Calculations on Mn₂Fe₅Pt₃ (P2/m, #10) with MACE-MPA-0 (machine-learned potential) yield a lowest optical phonon at the zone centre (negative if imaginary) of 52.19 cm⁻¹.
With PBEsol, we obtain for BaLi₄GeSi₂ (P4/mmm, #123) a lowest optical phonon at the zone centre (negative if imaginary) of 81.01 cm⁻¹.
Calculations on C21H12OSe2 (P2/c) with rVV10 (remark: doubtful: the cells may differ in a second way, such as a distortion that only some of them made, so their differences needn't come from the stated change) yield a lowest optical phonon at the zone centre (negative if imaginary) of 29.03 cm⁻¹.
With SevenNet-0 (machine-learned potential), we obtain for Pb₂CdSTe₂ (I4/mmm, #139) a lowest optical phonon at the zone centre (negative if imaginary) of -110.3 cm⁻¹.